First-principles data

Task: estimate the r2SCAN on HSE06 geometries result for the C(O)-C(O) associate in ordered Hf0.5Zr0.5O2 in Pc, No. 7 (polar orthorhombic phase, Hf and Zr in alternate (001) planes, charge -1, spin 1/2, on the O site with 2 Hf and 2 Zr at a mean 2.19 Å and the O site with 2 Hf and 2 Zr at a mean 2.19 Å, about C1 symmetry, nucleus: Zr with 6 O at 2.04 to 2.76 Å and 2 C at 2.17 to 2.21 Å, 2.21 Å from the atom with the most spin) (remark: hardly checked against measurements for such a metal; this charge is never the stable one; the isotropic part is numerically unsure by about 3 MHz; the isotropic part lacks core polarization; in a test radical the isotropic part was over 25% off the all-electron value).
Answer: isotropic ⁹¹Zr hyperfine coupling a 11.3 MHz

Task: estimate the harmonic transition-state theory on rev-vdW-DF2 result for the elementary step Si3H8* → SiH3SiH2* + SiH3* over the Si termination of NbSi2(10-12) in the presence of preadsorbed iodine (5.2 atoms/nm²) (slab cell with a surface area of 1.53 nm²) (remark: this method missed its lab check on clean surfaces' barriers; DFT didn't follow the whole path).
Answer: log10 of the reaction probability per collision from the gas (300 °C, if the layer doesn't block it) -8.4

Task: estimate the r2SCAN+rVV10 result for the ligand transfer F* + CCl4 → Cl* + CFCl3, which hands Cl to a top La atom (originally bonded to 9 F) on LaF3(0001) (1.33 nm² slab cell) (remark: not checked against measurements; other bonds change too).
Answer: reaction energy (from the separated reactants to the separated products) -0.42 eV, reaction energy (from the separated reactants to the adsorbed products, before desorption) -0.88 eV and desorption energy of the gaseous product 0.47 eV

Task: estimate the harmonic transition-state theory on rev-vdW-DF2 result for the reaction Al(CH3CH(CH2)CH3)2(CH3O)* → Al(CH3CH(CH2)CH3)2* + CH3O* on Al-terminated D023-ZrAl3(110) (remark: this method missed its lab check on barriers).
Answer: log10 of the forward rate constant in s⁻¹ (200 °C) 5.8, log10 of the forward rate constant in s⁻¹ (300 °C) 7.1, log10 of the forward rate constant in s⁻¹ (400 °C) 8.1, log10 of the backward rate constant in s⁻¹ (300 °C, per site at unit coverages) 6.9 and log10 of the reaction probability per collision from the gas (300 °C) 0.0

Task: estimate the HSE06 result for an N dangling bond (backed by three Ga) with added F near the interface of Si3N4 on the polar faces of GaN (1.0 Å into the GaN from interface 2, the N face, (000-1), of GaN against Si3N4) (remark: one site in one model; shallow levels aren't counted; a lower structure may be missing; the passivant doesn't stay bonded at the defect; the defect moves or rebonds away from this site; a nearby site is lower; a lower state of another sort isn't counted; its depth differs with its charge).
Answer: stable charge with the Fermi level at the VBM of GaN 0.00 e and stable charge with the Fermi level at the CBM of GaN -2 e

Q: What does HSE06 on r2SCAN geometries give for a Ga atom (bonded to 4 O; 3.24 Å from the defect) at an O vacancy holding one H (charge -1; as H on metal; the missing O was bonded to 3 Ga; nearest metals Ga at 1.6 Å, Ga at 1.7 Å, Ga at 2.1 Å, Ga at 3.4 Å and Ga at 3.5 Å) in a-InGaZnO (In:Ga:Zn = 1:4:1) (remark: such values missed their lab check; a learned potential made the glass; metals trap two of the electrons, and in HSE06 such forms are almost never as stable as charge +1; the sign means little, as η is near 1)?
A: The quadrupole coupling C_Q of ⁷¹Ga is -10.2 MHz.

Task: estimate the ωB97M-V/SMD//B3LYP-D4 result for the aqueous cleavage of the Hf-O bond of Hf(OH)3-OZr(OH)3 (a cluster model of doped or mixed HfO2) by HCl (3 further explicit waters, etchant at 1 mol/L, its parts already together, a path on which the metal first binds the new group) (remark: this method missed its lab check; the metal has fewer neighbors than in many solids, so may react far more easily than its film; the metal may hold too few waters; ωB97M-V's barriers on metals are below measured ones; forms with a further bridge, which can be much lower, were left out).
Answer: gas-phase electronic part of the Gibbs energy barrier at 25 °C 56.8 kJ/mol, continuum solvation part of the Gibbs energy barrier at 25 °C -0.4 kJ/mol, zero-point part of the Gibbs energy barrier at 25 °C -0.3 kJ/mol, thermal enthalpy part of the Gibbs energy barrier at 25 °C -2.8 kJ/mol and entropic (-TΔS) part of the Gibbs energy barrier at 25 °C 4.7 kJ/mol

Q: What does B2GP-PLYP-D3(BJ)//ωB97X-D3(BJ) give for the gas-phase ion-pair formation e⁻ + Mg(iPr)2 → Mg(iPr)⁻ + iPr⁺ + e⁻ (remark: not checked against measurements)?
A: The thermochemical threshold energy at 0 K is 8.51 eV.